MgCd3Zn2Te6 (space group P3m1, no. 156) by SevenNet-l3i5+D3(BJ) (machine-learned potential) -> formation enthalpy -0.43 eV atom⁻¹
Li2Se (space group Fm-3m, no. 225) by LDA -> formation enthalpy -1.31 eV atom⁻¹; vs measured: formation enthalpy -96 kcal/mol, or -1.39 eV/atom (298 K)
Zn2SSe (space group R3m, no. 160) by PBEsol -> formation enthalpy -0.73 eV atom⁻¹
Pb2HfTiO6 (space group Amm2, no. 38) by MACE-MPA-0 (machine-learned potential) -> formation enthalpy -2.59 eV atom⁻¹
KTlI2 (space group P-3m1, no. 164) by MACE-MPA-0 (machine-learned potential) -> formation enthalpy -1.20 eV atom⁻¹
Co8PN (space group P-42m, no. 111) by PET-OMat-S (machine-learned potential) -> formation enthalpy 0.25 eV atom⁻¹
SnPbSeTe (space group Pm) by PBEsol -> formation enthalpy -0.39 eV atom⁻¹
orthorhombic MgSiN2 by MACE-MPA-0+D3(BJ) (machine-learned potential) -> formation enthalpy -1.37 eV atom⁻¹